DFT results

According to DFT-r2SCAN, niobium trialuminide (NbAl3) in I4/mmm, tetragonal (D022 structure, shear on the (001) plane in the [110] direction, remaining stresses relaxed to zero) (remark: past the first instability in r2SCAN) has a shortest Nb–Al bond length at peak stress among bonds present in the unstrained crystal of 2.71 Å, a d_max(Nb–Al) at peak stress over pairs that are neighbors at zero strain of 3.24 Å, a smallest aluminum–aluminum separation at maximum stress between atoms that were neighbours at zero strain of 2.64 Å and a largest separation of initially neighboring aluminum atoms at the highest stress reached of 3.21 Å.